Computed values

[PBE0] SrLuAgSe₃ [Cmcm]: theoretical smallest direct gap = 3.081 eV
[hybrid DFT (HSE06)] Li₃PS₄ [I-43m]: theoretical smallest direct gap = 2.904 eV
[DFT-PBEsol] tetragonal BaO2 [I4/mmm], -0.75% uniaxial strain along [110]: theoretical smallest direct gap = 2.101 eV
[DFT (r2SCAN)] NaAg₃ZrSe₄ [P-43m], +2% biaxial strain in the (111) plane: theoretical smallest direct gap = 1.951 eV
[hybrid DFT (HSE06)] CSi₇ [Pmm2]: theoretical smallest direct gap = 0.270 eV
[DD-r²SCANH] ZnTe [F-43m], +2.25% shear strain between [110] and [001]: theoretical smallest direct gap = 2.312 eV; vs observed: unstrained ZnTe (cubic, F-43m): band gap 2.25 eV (300 K)
[DD-RSH-CAM] Rb6Au4BrCl [I4/mmm], on the lattice of Cs6Au4BrCl: theoretical smallest direct gap = 2.224 eV
[HSE06+D3] Al4Te3SeAt4 [P1]: theoretical smallest direct gap = 2.041 eV